* ordered Ba0.5Sr0.5O2 (Pmmn), 2/2 superlattice: r²SCAN mean interatomic distance between barium and its 8 nearest neighbouring atoms 2.704 Å
* Pt2CaBaO6 (Amm2): HSE mean interatomic distance between barium and its 8 nearest neighbouring atoms 2.646 Å
* Ba2B2S5 (P1): r²SCAN (remark: doubtful: the result may have an error that comes from the set-up or the analysis) mean interatomic distance between barium and its 8 nearest neighbouring atoms 3.256 Å
* Cu4PbBaO6 (C2/m): r²SCAN mean interatomic distance between barium and its 8 nearest neighbouring atoms 2.754 Å, mean interatomic distance between lead and its 8 nearest neighbouring atoms 2.720 Å